W2S3Se in Pmm2 (+2% uniaxial strain along [001], other dimensions held) was studied in PBE+D3(BJ), where its E(ε) − E(0) equals 5.097 meV atom⁻¹ and its uniaxial stress (tension positive) equals 4.423 GPa.

Within PBEsol, LaYGa2O6 (lanthanum yttrium gallium oxide) in I-42m is found to have a computed lowest direct bandgap of 3.628 eV.